Crystal	Space group	System	Functional	Remark	Net spin on the atom (in its Voronoi cell) [electrons]
diamond cubic elemental silicon	Fd-3m	N–C complex (N_Si–C_Si), charge 0, spin 1/2, about C3v symmetry, nucleus: Si with 4 Si at 2.35 to 2.36 Å, 6.14 Å from the atom with the most spin, mean of 3 alike	PBEsol on HSE06 geometries	sensitive to the k-mesh	0.008